First-principles data

Calculations on TiV2B4 (Immm) with r2SCAN yield an elastic constant (C11) of 663 GPa, an elastic constant (C12) of 134 GPa, an elastic constant (C13) of 65.8 GPa, an elastic constant (C22) of 501 GPa, an elastic constant (C23) of 128 GPa and an elastic constant (C33) of 680 GPa.
Calculations on Mg5Ag2Ga (Pbam) with r2SCAN yield an elastic constant (C44) of 40.5 GPa, an elastic constant (C55) of 21.8 GPa and an elastic constant (C66) of 9.8 GPa.
With r2SCAN, we obtain for Zr5Si2Te (I4/mcm) an elastic constant (C11) of 267 GPa, an elastic constant (C12) of 64.2 GPa, an elastic constant (C13) of 77.6 GPa, an elastic constant (C33) of 210 GPa, an elastic constant (C44) of 85.2 GPa and an elastic constant (C66) of 82.7 GPa.
Calculations on GaTaO4 (Pbcn) with r2SCAN yield an elastic constant (C11) of 370 GPa, an elastic constant (C12) of 181 GPa, an elastic constant (C13) of 192 GPa, an elastic constant (C22) of 402 GPa, an elastic constant (C23) of 178 GPa and an elastic constant (C33) of 392 GPa.
With r2SCAN, we obtain for FeNi2Zn (I4/mmm) an elastic constant (C11) of 247 GPa, an elastic constant (C12) of 126 GPa, an elastic constant (C13) of 166 GPa, an elastic constant (C33) of 240 GPa, an elastic constant (C44) of 125 GPa and an elastic constant (C66) of 109 GPa.
Calculations on triclinic Ca5(AsO4)3F apatite with r2SCAN yield an elastic constant (C24) of -5.2 GPa, an elastic constant (C25) of 9.2 GPa, an elastic constant (C26) of 8.5 GPa, an elastic constant (C34) of 1.9 GPa, an elastic constant (C35) of 3.5 GPa and an elastic constant (C36) of 0.7 GPa.
Calculations on HfRuAl3 (Pm-3m) with r2SCAN yield an elastic constant (C11) of 215 GPa, an elastic constant (C12) of 119 GPa and an elastic constant (C44) of 98.4 GPa.
Calculations on ZrAgGa (P-62m) with r2SCAN yield an elastic constant (C11) of 199 GPa, an elastic constant (C12) of 71.3 GPa, an elastic constant (C13) of 103 GPa, an elastic constant (C33) of 161 GPa and an elastic constant (C44) of 90.1 GPa.
With r2SCAN, we obtain for RbYO2 (R-3m) an elastic constant (C11) of 195 GPa, an elastic constant (C12) of 55.1 GPa, an elastic constant (C13) of 35.6 GPa, an elastic constant (C33) of 156 GPa, an elastic constant (C44) of 34.1 GPa and an elastic constant (C14) of 5.8 GPa.
Calculations on Tl4HgI6 (P4/mnc) with r²SCAN+rVV10 yield an elastic constant (C11) of 29.0 GPa, an elastic constant (C12) of 12.5 GPa, an elastic constant (C13) of 16.2 GPa, an elastic constant (C33) of 33.0 GPa, an elastic constant (C44) of 13.0 GPa and an elastic constant (C66) of 11.7 GPa.
With r2SCAN, we obtain for YbCo2Si2 (I4/mmm) an elastic constant (C11) of 270 GPa, an elastic constant (C12) of 91.7 GPa, an elastic constant (C13) of 78.8 GPa, an elastic constant (C33) of 236 GPa, an elastic constant (C44) of 110 GPa and an elastic constant (C66) of 127 GPa.
Calculations on SrMgAgIn2 (Imm2) with r2SCAN yield an elastic constant (C44) of 25.0 GPa, an elastic constant (C55) of 23.6 GPa and an elastic constant (C66) of 23.1 GPa.